| formula | case | method | Re–F distance (bond broken in the reaction) [angstrom] | Mayer bond order (MBO) of the Re–F bond cleaved during the reaction | B–H distance (bond broken in the reaction) [angstrom] | Mayer bond order (MBO) of the B–H bond cleaved during the reaction | Re–H separation for the bond created by the reaction [angstrom] | Mayer bond order of the new Re–H bond made by the reaction |
|---|---|---|---|---|---|---|---|---|
| the transition state of the gas-phase ligand exchange ReF6 + BH3 → ReHF5 + BH2F | doublet path, step 1 of 2 | ωB97X-D3(BJ) | 1.91 | 0.76 | 1.21 | 0.87 | 2.58 | 0.11 |